First-principles data

formula, space group, functional, me* [m_0]
trigonal GeSeSn2Te2, P3m1, DFT-LDA, 0.40